Calculated properties

Q: What does DD-PBE0 on HSE06 geometries give for the nitrogen–boron complex (N<sub>O</sub>–B<sub>Si</sub>) in hafnium silicate in #141 (charge +3, spin 1/2, about C1 symmetry, nucleus: O with 1 B at 1.41 Å and 2 Hf at 2.13 to 2.34 Å, 2.58 Å from the atom with the most spin)?
A: The Fermi contact hyperfine coupling a<sub>iso</sub> of ¹⁷O is 0.00 MHz, the electron–nuclear dipolar coupling constant T for ¹⁷O (A∥ = A<sub>iso</sub> + 2T) is -1.72 MHz, the nuclear quadrupole coupling constant of ¹⁷O is -4.45 MHz and the Voronoi spin population of the atom is 0.011 electrons.

Q: What does r²SCAN+rVV10 give for the ligand transfer F* + Hacac → acac* + HF, which hands acac to the added Ga atom (originally bonded to 6 F) on GaF<sub>3</sub>(01-12) carrying one additional GaF<sub>3</sub> formula unit (surface area of 2.01 nm² per cell) (remark: the product has a lower form)?
A: The new O–Ga bond length in the product is 1.86 Å.

Q: What does RPBE give for interstitial P in Co in P63/mmc (ferromagnetic, most stable site, P next to 8 Co)?
A: The shortest phosphorus-cobalt distance is 2.03 Å and the P offset from the nearest ideal Co position is 1.42 Å.

Q: What does DFT-HSE06 give for the carbon–chlorine complex (C<sub>i</sub>–Cl<sub>C</sub>) in 4H-silicon carbide (at a hexagonal (h) C lattice site, total spin moment 1 μB in the 0 charge state and 0 μB in the -1 charge state) (remark: it has rearranged away from the named sites)?
A: The mass-weighted atomic displacement between the relaxed 0 and -1 charge states is 0.81 amu^½ Å and the maximum displacement of any atom between the q = 0 and q = -1 geometries is 0.07 Å.

Task: estimate the PBE0-D3(BJ)/SMD//B3LYP-D4 result for the rupture of the Si–N linkage upon HF<sub>2</sub>⁻ attack on Si(OH)<sub>3</sub>–NHSiH<sub>3</sub> (a molecular model of silicon nitride) in aqueous media (2 additional explicit H₂O, etchant at 1 mol L⁻¹, associative reaction path) (remark: this method missed its lab check).
Answer: complexation free energy at 25 °C (reactant complex minus separated reactants) 1.7 kJ/mol, G<sub>rel</sub> of the 1st TS (forming Si–F bond, 25 °C, zero at separated reactants) 48.4 kJ/mol, G(first intermediate, adduct) − G(separated reactants) at 25 °C 26.9 kJ/mol, Gibbs free energy of TS2 (2 H transfers) relative to the separated reactants at 25 °C 49.7 kJ/mol, ΔG(separated reactants → adduct Int2) at 25 °C 10.1 kJ/mol and free energy at 25 °C of the third activated complex (cleavage of the Si-N bond) with the separated reactants taken as zero 14.6 kJ/mol

Q: What does binary-encounter-Bethe (BEB) theory on G0W0 levels//ωB97X-D3(BJ) give for gaseous MgCp(SiH3) (name: (cyclopentadienyl)(silyl)magnesium) (remark: not checked against measurements)?
A: The electron-impact ionization rate constant (Maxwellian EEDF, T<sub>e</sub> = 2 eV) is 9.6e-16 m³/s, the electron-impact ionization rate constant (Maxwellian EEDF, T<sub>e</sub> = 3 eV) is 6.5e-15 m³/s, the electron-impact ionization rate constant (Maxwellian EEDF, T<sub>e</sub> = 5 eV) is 3.6e-14 m³/s and the electron-impact ionization rate constant (Maxwellian EEDF, T<sub>e</sub> = 10 eV) is 1.6e-13 m³/s.

Q: What does ωB97M-V with measured sublimation enthalpies give for the reaction Rh(C2H4)2(acac)(g) + 16 H2O(g) → Rh(s) + 9 CO2(g) + 47/2 H2(g) (acac: acetylacetonate) (remark: this method missed its lab check)?
A: The reaction enthalpy ΔH at T = 298 K is 6.31 eV.

Task: estimate the LAK on r²SCAN geometries result for In2O3 (Ia-3) with Ta on 1.56% of the In sites (4.8×10²⁰ cm⁻³) (periodic array of neutral dopants, site beside 6 O, at the undoped r2SCAN lattice, site symmetry 2, no spin-orbit coupling) (remark: not checked against measurements; another form is close in energy, and other methods may prefer it).
Answer: avg. energy of the Ta d level in the CB (vs. VBM) 4.48 eV, E<sub>min</sub> − E<sub>VBM</sub> for the Ta d level in the conduction band 4.12 eV, upper limit of the conduction-band Ta d level above the valence band maximum (VBM) 5.20 eV, Ta d-level filling in the conduction band 0.0 % and fraction of the conduction-band Ta d level localized on Ta 49 %

Task: estimate the harmonic transition-state theory on r²SCAN+rVV10//rev-vdW-DF2 result for dissociation of adsorbed SiH<sub>3</sub>CH<sub>3</sub> into adsorbed CH<sub>3</sub> and SiH<sub>3</sub> on the Si-terminated (111) surface of C54 TiSi<sub>2</sub> carrying 4.4 CH<sub>3</sub>CH(CH<sub>3</sub>)O per nm² (in-plane cell area 1.36 nm²) (remark: the same calculation in rev-vdW-DF2 missed its lab check on clean surfaces' barriers; the layer has a lower arrangement that the search missed; the surface itself rearranges; counts from the reactant's rearranged layer; the top may be too high, as its layer is in a higher form than the reactant's; the search may have missed a lower arrangement of the layer).
Answer: log₁₀ of the reaction probability per gas-surface collision at 300 °C, without blocking by the layer -21.2

Q: What does DFT-r2SCAN give for titanium aluminide in #123 (L1₀, equal biaxial tensile strain in (100), normal direction relaxed) (remark: run without spin, though a magnetic state lies lower at the highest stress)?
A: The d(Ti–Al) of the most stretched bond at biaxial strain ε = 9% is 3.098 Å, the d(Ti–Al) of the most stretched bond at biaxial strain ε = 10% is 3.126 Å, the d(Ti–Al) of the most stretched bond at biaxial strain ε = 10.5% is 3.140 Å, the d(Ti–Al) of the most stretched bond at biaxial strain ε = 11% is 3.154 Å and the d(Ti–Al) of the most stretched bond at biaxial strain ε = 12% is 3.183 Å.

Q: What does DFT-r2SCAN give for S on P's site at the Ga core of the 30° Shockley partial in GaP in F-43m (Burgers vector 1/6⟨112⟩, line along ⟨110⟩, glide plane (111), core structure: glide set, with its core atoms paired along the line, one defect per 15.4 Å of line) (remark: this method missed its lab check in Si; includes the potential of a charged line, which depends on the cell)?
A: The segregation energy to the dislocation for charge state +1, sign chosen so that positive means attraction is 0.41 eV.

Task: estimate the DFT-r2SCAN result for an O atom (bonded to 1 Ga and 2 Zn; 2.90 Å from the defect) at an O vacancy holding one H (charge +1; as H on metal; the missing O was bonded to 1 Ga and 2 Zn; nearest metals Zn at 1.7 Å, Zn at 2.0 Å, Ga at 2.9 Å, Ga at 3.0 Å and Ga at 3.4 Å) in amorphous Ga-Zn oxide (Ga:Zn = 1:1) (remark: not checked against measurements; a learned potential made the glass; without the cell's charged background, about 0.2 eV higher per unit of positive charge; with the core hole its sign may differ).
Answer: O 1s XPS binding energy shift (initial-state approximation) referenced to the mean of all O sites in the defect-free film -0.48 eV and initial-state oxygen 1s core-electron binding energy minus that of the same atom without the defect -0.02 eV

Task: estimate the LAK ΔSCF on r²SCAN geometries result for an O atom (neighbours In at 2.11 Å (which has 5 O), In at 2.23 Å (5 O), In at 2.25 Å (6 O), In at 2.30 Å (6 O); 3.38 Å from the defect) at an O vacancy holding one H (charge +1; as H on metal; the missing O was bonded to 4 In; nearest metals In at 2.2 Å, In at 2.3 Å, In at 2.3 Å, In at 2.4 Å and In at 3.6 Å) in amorphous In-Ga mixed oxide with a molar In-to-Ga ratio of 3:1 (remark: not checked against measurements; a learned potential made the glass; without the cell's charged background, about 0.2 eV higher per unit of positive charge).
Answer: E<sub>B</sub>(O 1s) − ⟨E<sub>B</sub>(O 1s, defect-free film)⟩ 0.19 eV

Task: estimate the DD-r²SCAN result for substitutional arsenic on the aluminum site (As<sub>Al</sub>) in sapphire (alumina) (total spin moment of 1 μB in the +1 charge state and 0 μB in the 0 charge state) (remark: one charge is never the lowest (negative U); such barriers missed their lab check, and real ones can be far lower).
Answer: E<sub>b</sub> (Marcus), electron capture, q = +1 2.41 eV, classical activation energy for hole capture at charge 0, from the CC diagram 2.17 eV and nonradiative hole capture barrier in the Marcus approximation, charge state 0 before capture 1.33 eV

Task: estimate the LDA + Landauer transport result for a CsCl-type NiAl bicrystal with Mn-for-Al substitution at its Σ5 (210)[001] symmetric tilt boundary (areal solute density 1.36 atoms/nm²) (remark: the same calculation in r2SCAN missed its lab check on pure metals' clean boundaries; what a magnetic solute adds depends strongly on the functional; may not be converged).
Answer: specific resistance for spin-up electrons 1.63 fΩ m² and specific resistance, ↓ spin channel only 1.67 fΩ m²

Task: estimate the r²SCAN+rVV10 result for the band of the antisymmetric Hf-Cl stretch of Cl bonded to Hf (one mode per cell) at the reacting site after the step Y-O-H* + HfCl4 → Y-O-HfCl3* + HCl (earlier: YCp3 binds at O-H and loses Cp as CpH, then H2O replaces the grafted group's Cp with OH, releasing CpH (twice)) on α-cristobalite SiO2(101) with 4.9 single silanols per nm² (1.6 nm² cell) (remark: one OH had gained or lost an atom beforehand, which the equation doesn't show; the product may have lower forms).
Answer: mean bond length ⟨r⟩ of the stretching bonds 2.364 Å and Cartesian interatomic force constant along the bond 13.0 eV/Å²

Q: What does r²SCAN molecular dynamics give for the recoil ejection of H2O from the surface of initially bare amorphous HfO2, then modified (added HBr: 5.0 per nm²) (kick along the outward normal to the group H2O as a whole, which has 1 O-Hf bond to the surface and whose O lies 3.60 Å below the highest atom, 1.19 nm² cell at 0 K, one trajectory after a recoil of 4.162 eV) (remark: may be off, as the trajectory didn't conserve energy well; a learned potential made the glass)?
A: The ΔE<sub>pot</sub> at 8.03 fs is 0.46 eV, the ΔE<sub>pot</sub> at 17.26 fs is 1.56 eV, the ΔE<sub>pot</sub> at 28.34 fs is 2.08 eV, the ΔE<sub>pot</sub> at 46.98 fs is 2.23 eV, the ΔE<sub>pot</sub> at 93.32 fs is 2.57 eV and the ΔE<sub>pot</sub> at 120.32 fs is 2.27 eV.

Q: What does DFT-HSE06 give for interstitial H near Si<sub>3</sub>N<sub>4</sub>-covered polar faces of GaN (N-face (000-1) GaN/Si<sub>3</sub>N<sub>4</sub> interface 2, 2.5 Å on the GaN side, bonded to 1 N in charge state +1, to 2 Ga in charge state -1) (remark: one site in one model; the H stays a proton, with its electrons on the stack's own atoms; this method missed its lab check)?
A: The Hubbard U of the defect level, U_eff, with q = 0 as the middle charge state is -0.57 eV.

Q: What does ωB97M-V/SMD//B3LYP-D4 give for the solution-phase oxidation by ClO⁻ of the Si–Si linkage in Si(SiH<sub>3</sub>)<sub>3</sub>–SiH<sub>3</sub> (a cluster mimicking silicon, with water as solvent) (extra explicit H2O: 3, etchant: 1 mol/L, reaction type: multistep oxidation) (remark: this method missed its lab check; only the oxidant's O transfer was searched, and its Cl transfer may be much faster)?
A: The largest free energy barrier at 25 °C measured from the reactants or any preceding minimum is 53.7 kJ/mol, the per-bond log10 TST rate (rate in s⁻¹) for 1 M etchant at T = 25 °C is 3.4 and the common logarithm of the per-bond second-order rate constant k<sub>2</sub> in L mol⁻¹ s⁻¹ (Eyring theory, 25 °C, infinite dilution) is 3.4.

Task: estimate the DFT-r2SCAN result for Zr solute in ScAl in #221 (chemical potentials bounded by the elemental phases or spontaneous vacancy formation, competing compounds not considered) (remark: this method missed its lab check; this route is in doubt).
Answer: equilibrium E<sub>a</sub> for Sc-vacancy-assisted diffusion from the ground-state site, Sc-rich 3.31 eV and equilibrium activation energy for diffusion by the Sc vacancy mechanism, relative to its most stable site (Al-rich limit) 1.76 eV

Q: What does DD-PBE0 on HSE06 geometries give for Ga on Sn's site next to In on Sn's site in rutile SnO2 in P42/mnm (charge -1, spin 1/2, about Cs symmetry, nucleus: Sn with 6 O at 2.01 to 2.16 Å, 2.16 Å from the atom with the most spin) (remark: the isotropic part lacks core polarization)?
A: The a<sub>iso</sub>(¹¹⁹Sn) is 140 MHz and the anisotropic ¹¹⁹Sn hyperfine coupling constant b (A∥ = a + 2b) is 6.81 MHz.

Task: estimate the DFT-HSE06 result for vacant O site in amorphous Ga–Zn oxide (Ga:Zn = 1:2) (Fermi level at the conduction band edge, relative to ½O<sub>2</sub>) (remark: a learned potential made the glass; not checked against measurements).
Answer: formation energy standard deviation among defect sites, charge +2 0.60 eV

Q: What does HSE06 at r²SCAN's lattice give for the vacancy–nitrogen complex (V<sub>Sc</sub>–N<sub>O</sub>) in cubic scandium oxide (charge +4, C1 symmetry, local vibrational mode: the highest of 5 found about its light atoms) (remark: its lab check passed, but had no case like this)?
A: The harmonic vibrational frequency is 1593 cm-1.

Q: What does B3LYP-D4/C-PCM give for the second intermediate in the aqueous cleavage of the Si-N bond of SiF2-NH in the ring SiF2NH(SiH2NH)3 (a cluster model of silicon nitride) by OH⁻ (3 further explicit waters, etchant at 1 mol/L, associative path; at this point: adduct)?
A: The Si–N_LG distance (LG: leaving group) is 1.748 Å, the length of the new Si-O bond is 1.683 Å and the angle subtended at the central atom by the added group and the leaving group is 119 deg.

Q: What does DFT-r2SCAN give for Be migration by the interstitial mechanism in NiSi in Pnma (axes b < a < c)?
A: The Q<sub>Bader</sub>(Be), lowest-energy state is 1.57 e, the local magnetic moment on Be in the most stable configuration is 0 μ_B, the defect-induced volume change upon relaxation, lowest-energy state is 8.2 Å^3, the minimum Be-Si distance in the ground state is 2.13 Å and the minimum Be-Ni distance in the ground state is 2.15 Å.

Q: What does optB88-vdW//rev-vdW-DF2 give for the reaction AlH2(Me-amd)* → AlH(Me-amd)* + H* on Al-terminated Ni2Al3(10-11) (Me-amd: N,N'-dimethylacetamidinate) (remark: this method puts whole depositions too far uphill)?
A: The reaction energy for separately adsorbed reactants and products is -0.02 eV.

Q: What does DFT-r2SCAN give for an extra Ir atom in amorphous GeO2 (charge 0, mean over cells) (remark: not checked against measurements; a learned potential made the glass)?
A: The ΔE‡ for 10 Å migration from the lowest-energy site is 2.40 eV.

Q: What does r²SCAN+rVV10 give for the band of the rock of SiH3 bonded to O (mixed with the skeletal bend at SiH3 bonded to O; 2 modes per cell) at the reacting site after the step O-H* + SiH3(NiPr2) → O-SiH3* + HNiPr2 on a-InGaZnO<sub>4</sub> (6.9 OH/nm²) (in-plane cell area of 1.2 nm²) (remark: not checked against measurements; one small patch, and a learned potential made the glass; the product may have lower forms)?
A: The out-of-plane IR intensity per cell is 30 km/mol.

Task: estimate the LAK on r²SCAN geometries result for c-Ge (Fd-3m) containing 1.4×10²¹ Cd atoms per cm³ on lattice sites (3.12 at.%) (periodically repeated neutral dopants, lattice constants fixed at the undoped r2SCAN values, no SOC, L-point conduction band edge) (remark: not checked against measurements).
Answer: VBM position above E<sub>F</sub> in the charged, jellium-compensated undoped cell with the same hole count 0.712 eV

Task: estimate the DFT-PBEsol result for the selenium–nitrogen complex (Se<sub>S</sub>–N<sub>S</sub>) in 2H-molybdenum disulfide (2H polytype, at the measured lattice, charge 0, C1 symmetry, local vibrational mode: the 2nd highest of 4).
Answer: harmonic vibrational frequency 562 cm-1

Q: What does r²SCAN (VASP) give for an interstitial Li atom at the I3 (T2) SF on (0001) in silicon in #194 (charge state +1) (remark: not checked against measurements)?
A: The minimum segregation energy over sites in or beside the fault (negative for attraction) is 0.015 eV.

Q: What does LAK with a full core hole on r²SCAN geometries give for an O atom (neighbours Zn at 1.93 Å (which has 4 O), Zn at 1.98 Å (4 O), Zn at 2.05 Å (4 O), In at 2.23 Å (6 O)) in amorphous In-Zn oxide (In:Zn = 1:2) (defect-free, quenched sample 4, 1 eV broadening, energy scale calibrated to ZnO's measured peak) (remark: not checked against measurements; a learned potential made the glass)?
A: The O K-edge absorption intensity at the top of peak 1 of 2 (as a cross section) is 1.07 Mb and the X-ray absorption cross-section σ at the 2nd of 2 O K-edge peaks is 0.49 Mb.